Calculated properties

crystal  symmetry  system  functional  remark  result
CuPtMg₂  Fm3̄m  -  SCAN+rVV10  -  average DOS within approximately ±0.2 eV of the Fermi level 0.293 states/eV per atom; ⟨vF⟩ 10.55 10⁵ m/s
NiCo2In3  P4/mmm  -  PBEsol+SOC  -  average DOS within approximately ±0.2 eV of the Fermi level 0.553 states/eV per atom; maximum local spin moment 0.600 μ_B; maximum absolute site-resolved orbital moment m_orb 0.038 μ_B
TaNbS₃Te  P3m1  -  r2SCAN+D3(BJ)  -  average DOS within approximately ±0.2 eV of the Fermi level 0.901 states/eV per atom; Hill-averaged shear modulus GH 23.51 GPa; VRH Young's modulus 61.18 GPa; elastic stiffness coefficient c11 168.7 GPa; elastic stiffness coefficient c12 54.91 GPa; elastic stiffness coefficient c13 10.07 GPa
In₃Hf₂La  P4/mmm  -  DFT-HSE06  -  average DOS within approximately ±0.2 eV of the Fermi level 0.422 states/eV per atom
Nb₄Se₃S  P6̄m2  -  DFT-PBEsol  doubtful: the average over energy may be far from the value at the Fermi level itself, and can even change the other way  average DOS within approximately ±0.2 eV of the Fermi level 0.527 states/eV per atom
PtTi₂Si₂  Immm  -  TM  -  average DOS within approximately ±0.2 eV of the Fermi level 0.677 states/eV per atom
Cu₂Sc  P6/mmm  cell parameters taken from ScZn₂  DFT (LDA)  -  average DOS within approximately ±0.2 eV of the Fermi level 0.739 states/eV per atom; ⟨vF⟩ 4.430 10⁵ m/s
CsCl-type GaCo  -  +3% equibiaxial strain in (111), other strain components zero  DFT-PBEsol  -  average DOS within approximately ±0.2 eV of the Fermi level 0.768 states/eV per atom; ⟨vF⟩ 2.526 10⁵ m/s; strain energy 28.55 meV per atom; average of the two in-plane principal stresses (tension taken as positive) 12.23 GPa